formula & symmetry & method & result \\
\hline
Gd$_2$Pt$_3$InGa$_4$ & Cmc2$_1$ & r2SCAN & In 5s orbital occupancy per atom 1.0; occupied In 5s band center relative to the Fermi level -5.91 eV; In 5p orbital occupancy per atom 1.9; occupied In 5p band center relative to the Fermi level -3.61 eV; Ga 4s orbital occupancy per atom 1.1; occupied Ga 4s band center relative to the Fermi level -6.71 eV \\
Pd$_6$In$_2$H & Fm$\bar{3}$m & r2SCAN & Pd 4d orbital occupancy per atom 9.4; occupied Pd 4d band center relative to the Fermi level -2.47 eV; In 5s orbital occupancy per atom 1.1; occupied In 5s band center relative to the Fermi level -5.72 eV; In 5p orbital occupancy per atom 1.8; occupied In 5p band center relative to the Fermi level -3.57 eV \\